Within optB86b-vdW, Hf$_{2}$TaC$_{3}$ (P$\bar{3}$m1) is found to have a volume of 12 Å³ per atom. ordered AlP$_{0.5}$As$_{0.5}$ (P3m1) (+2.4% (0001) biaxial strain) was studied in DFT-LDA, where its volume equals 22 Å³ per atom. Within r²SCAN, NaNGeO (R3m) is found to have a volume of 17 Å³ per atom. AlBP$_{2}$ (P3m1) (-3% axial strain in the [1$\bar{1}$00] direction) was studied in GGA-PBEsol, where its volume equals 15 Å³ per atom.